Crystal, System, Theory, Remark, Result
clean m-HfO2(-111), "surface Hf atom (bonded to 6 O, and to O of the adsorbate; 1.3 Å below the adsorbate-free surface's top heavy atom; one of 2 alike) beside reacted HCOOH (split into CHO2 (on Hf) and H (on O)), adsorbed at a surface density of 0.76 × 10¹⁴ per cm²", PBEsol ΔSCF on r2SCAN+rVV10 geometries, "its lab check passed, but had no case like this; other products may be lower; less sure for a transition metal in a compound", ΔBE(Hf 4f7/2) vs. the substrate peak 0.10 eV
polar orthorhombic (Pca21) ZrO2 with In on 6.25% of the cation sites and compensating vacancies on 1.56% of the O sites, "(001) film with εxx = εyy = 0% in the film plane, one quasirandom Zr30In2O63 supercell, monodomain, index 1 for the long axis, index 3 for the polarization direction relative to fluorite", DFT (PBEsol), not checked against measurements, piezoelectric tensor component e33 -1.29 C/m²; piezoelectric tensor component e31 -1.35 C/m²; piezoelectric tensor component e32 -1.51 C/m²; piezoelectric tensor component e15 -0.15 C/m²; piezoelectric tensor component e24 0.74 C/m²